Simulation summary

Within DFT-PBEsol, LaY$_3$O$_6$ (space group R3) is found to have a mean electron effective mass of 0.54 m_e. wurtzite GaN (space group P63mc) (+3% biaxial strain in the (11-20) plane) was studied in GW (G₀W₀@PBE), where its calculated smallest direct gap equals 2.486 eV. Experimentally, unstrained GaN (P63mc) has a band gap of 3.4 eV (bulk). Within MACE-MPA-0 (machine-learned potential), Ga3In2N5 (space group R-3m) is found to have a formation energy of 0.1 eV/atom. W$_3$NbS$_7$Se (space group P3m1) (+1% biaxial strain parallel to (0001)) was studied in r²SCAN+D3(BJ) (remark: doubtful), where its density of states within about 0.4 eV of the Fermi level equals 0.186 states/eV per atom. LaY (space group P3m1) (strained +2.25% in shear between [1$\bar{1}$00] and [11$\bar{2}$0]) was studied in DFT-r2SCAN, where its density of states within about 0.2 eV of the Fermi level equals 1.494 states/eV per atom, its energy relative to the unstrained cell equals 0.781 meV/atom and its shear stress equals 0.332 GPa. Within DFT (LDA), GeAl$_2$Te$_4$ (space group R$\bar{3}$m) (remark: doubtful: it includes the strain energy of another functional's geometry) is found to have a formation energy of -0.1 eV/atom. Fe$_4$Co$_3$Ni (space group I4/mmm) was studied in rVV10, where its density of states within about 0.2 eV of the Fermi level equals 1.091 states/eV per atom, its spin polarisation near the Fermi level equals -72.94 % and its largest spin moment on one atom equals 2.708 μB. Li$_7$Ag$_2$N$_3$ (space group R$\bar{3}$m) was studied in DFT (LDA) (remark: doubtful: the gap is so narrow that the bands may be inverted), where its mean electron effective mass equals 0.19 m_e. Within DFT-PBE, GeSi$_2$O$_6$ (space group C2) (ε$_{biax}$ = +2.4% in the (001) plane, all other strains zero) (remark: doubtful) is found to have a hole mass (harmonic mean over directions) of 3.785 m_e. BiAlO$_3$ (space group R3m) (under uniaxial strain of +1.5% in the [11$\bar{2}$0] direction, other dimensions fixed) was studied in PW91, where its hole mass (harmonic mean over directions) equals 1.401 m_e, its energy relative to the unstrained cell equals 1.963 meV/atom and its uniaxial stress, positive in tension equals 3.969 GPa. Within GFN1-xTB (tight binding), rock-salt titanium carbide (space group Fm$\bar{3}$m) (remark: without LO-TO splitting) is found to have a highest zone-center phonon frequency of 380 cm-1. Mg$_2$ZnTe$_3$ (space group I$\bar{4}$m2) was studied in DFT-PBEsol, where its density equals 4.363 g/cm³, its mean distance to the nearest neighbour equals 2.716 Å, its lattice constant a equals 4.444 Å, its lattice constant c equals 19.15 Å and its mean distance from the Mg site to its 4 nearest neighbours equals 2.776 Å. Within PET-OMat-S (machine-learned potential), MnFe$_3$Pt$_2$Pd$_2$ (space group Pmmm) is found to have a shear modulus (Hill average) of 53.55 GPa, a Young's modulus (Hill average) of 139.8 GPa, a Poisson's ratio (Hill average) of 0.305, a longitudinal speed of sound in a polycrystal of 3.961 km/s, a transverse speed of sound in a polycrystal of 2.097 km/s and an elastic Debye temperature of 289.1 K. In4Se3S (space group P3m1) (P3m1 order with 0% unlike pairs) was studied in PET-OMAD-S+D3(BJ) (machine-learned potential), where its volume equals 27 Å³/atom. Within DFT-PBEsol, PtNiGe$_2$ (space group Pmc2$_1$) (uniaxial [001] strain of +2%) is found to have a density of states within about 0.2 eV of the Fermi level of 0.305 states/eV per atom. rhombohedral graphite (carbon) (initially R$\bar{3}$m, polymorph 1) was studied in rev-vdW-DF2, where its density equals 2.292 g/cm³, its mean distance to the nearest neighbour equals 1.423 Å, its lattice constant a equals 2.465 Å, its lattice constant c equals 9.922 Å and its shortest distance from C to another atom equals 1.423 Å. In experiments on it, a = 2.46 Å (3R graphite). In experiments on C (hexagonal (graphite), P63/mmc), the density is 2.25 g/cm³. Na$_3$Li$_4$VO$_6$ (space group R3) was studied in DFT-r2SCAN, where its largest spin moment on one atom equals 0.000 μB. TaGe (space group P63/mmc) was studied in DFT-PBE, where its density of states within about 0.2 eV of the Fermi level equals 0.837 states/eV per atom and its mean Fermi velocity equals 3.915 10⁵ m/s. HfZrSe4 (space group I-4m2) (at 4.5 GPa) was studied in MS2, where its volume equals 24 Å³/atom. TaNbP$_2$ (space group Imm2) (uniaxial [010] strain of +4.5%) was studied in WC, where its calculated band gap equals 0.0 eV. AgAu$_2$In (space group F$\bar{4}$3m) was studied in PET-MAD-S 1.6 (machine-learned potential) (remark: without LO-TO splitting), where its highest zone-center phonon frequency equals 122 cm-1. Within DFT-PBE, CuPt-ordered copper gallium sulfide (remark: doubtful) is found to have a mean distance from the Ga site to its first shell of neighbours of 2.244 Å. NiZnO$_2$ (space group P$\bar{4}$m2) was studied in DFT-PBE (remark: not the ground state), where its net magnetic moment equals 0.0 μB/atom. Within DFT-PBEsol, Ta3Re7 (space group P3m1) (at 4 GPa) is found to have a lattice constant a of 2.763 Å, a lattice constant c of 23.24 Å, a density of 19.96 g/cm³, a mean distance to the nearest neighbour of 2.703 Å, a shortest distance from Re to its first shell of neighbours of 2.656 Å and a longest distance from Re to its first shell of neighbours of 2.916 Å.